Computed values

Compound; System; Theory; Remark; Result
wurtzite Al0.75Sc0.25N with Hf on 6.25% of the cation sites and compensating vacancies on 2.08% of the cation sites; (0001) film at 0% biaxial strain, one quasi-random Al32Sc12Hf3N48 cell, lowest unconstrained path found for polarization reversal in 48 formula units; LDA; not checked against measurements; polarization reversal barrier 53.4 meV per formula unit
polar orthorhombic (Pca21) Hf0.5Zr0.5O2 with Tm on 12.5% of the cation sites and compensating vacancies on 3.12% of the O sites; mechanically free, single SQS configuration Hf14Zr14Tm4O62, uniform polarization flip, spacer layers turn polar and polar layers turn into spacers; PBEsol; not checked against measurements; "polarization reversal barrier 38.8 meV per formula unit; relative energy of the reversed state (initial state = 0, dopants not redistributed) 38.1 meV per formula unit; ½ΔP on switching, c-axis component 40.7 μC cm⁻²"